First-principles data

Formula	Space group	Case	Method	Remark	Surface energy [J m-2]
ZrCaP(100) slab	P4/nmm	film thickness 6.2 Å	r2SCAN	-	1.3
Al₂GeTe(110) slab	I4̄2d	film thickness 6.3 Å	MS-PBEl	doubtful: it includes the strain energy of another functional's geometry	0.6
Cs2InCrI6	Fm-3m	(110) surface, 16.6 Å film	PET-OMat-S (machine-learned potential)	not the ground state	0.1
CuUAs₂(100) slab	P4/nmm	film thickness 3.9 Å	PBEsol	-	1.3
ZrSc₅N₆(010) slab	C2/m	film thickness 9.5 Å	r2SCAN	-	2.9
ZnPt₅Rh₄(110) slab	P4/mmm	film thickness 7.7 Å	HSE06	doubtful: it includes the strain energy of another functional's geometry	2.2
Rh2Pt	I4/mmm	(101) surface, 10.5 Å film	LDA (VWN)	doubtful: it includes the strain energy of another functional's geometry	2.7
Zn₂PdHf(110) slab	F4̄3m	film thickness 8.9 Å	MS-PBEl	doubtful: it includes the strain energy of another functional's geometry	1.5
MgSc2O	R3m	(11-20) surface, 8.0 Å film	LDA	doubtful: it includes the strain energy of another functional's geometry	1.3
AuNiPd₂(110) slab	P4/mmm	film thickness 7.9 Å	HSE12	doubtful: it includes the strain energy of another functional's geometry	1.0
VRh	P4/mmm	(110) surface, 3.8 Å film	vdW-DF	doubtful: it includes the strain energy of another functional's geometry	2.4
MoW₂(001) slab	Cmcm	film thickness 11.1 Å	EAM (force field)	-	2.4